Calculated properties

tetragonal Al2 Ir2 Mn1 Ni1 Ti2 (P-4m2, No. 115) by BLYP → mean density of states in a window of roughly ±0.2 eV centred on E_F 0.419 states/eV per atom
monoclinic Ag1 Au1 In4 Ni2 (P2/m, No. 10) by PET-OMat-S (machine-learned potential) → enthalpy of formation -0.10 eV atom⁻¹